Simulation summary

| crystal | space group | case | functional | remark | V_rel (q = +1, EF = VBM) [Å³] | V_rel (q = +1, EF = CBM) [Å³] | sensitivity of the defect formation energy to biaxial tensile strain in the (001) plane, charge state +1, electron chemical potential at the VBM [meV/%] | dE^f/dε under [100] uniaxial tension, charge state +1, EF = EV [meV/%] |
|---|---|---|---|---|---|---|---|---|
| monoclinic HfO₂ | P2₁/c, #14 | pair made of substitutional silicon on the hafnium site and substitutional tantalum on the hafnium site, in its lowest form at each charge | r²SCAN | not checked against measurements | -4.6 | -3.7 | 156 | 26 |